{"compound": "4H-silicon carbide", "system": "point defect S_C, at the 2b Wyckoff position with 4 Si nearest neighbours, average distance 1.88 Å", "method": "HSE06", "remark": "this charge state isn't settled", "nearest-neighbor S-Si distance (charge state 0) [angstrom]": 2.16, "Δr(S) from the lattice site, q = 0 [angstrom]": 0.07}
{"compound": "disilicon dinitride oxide", "space_group": "Cmc21", "system": "point defect S_O", "method": "HSE06", "nearest-neighbor S-Si distance (charge state +1) [angstrom]": 2.16, "Δr(S) from the lattice site, q = +1 [angstrom]": 0.81, "nearest-neighbor S-Si distance (charge state 0) [angstrom]": 2.09, "Δr(S) from the lattice site, q = 0 [angstrom]": 0.75, "nearest-neighbor S-Si distance (charge state -2) [angstrom]": 2.18, "Δr(S) from the lattice site, q = -2 [angstrom]": 1.67}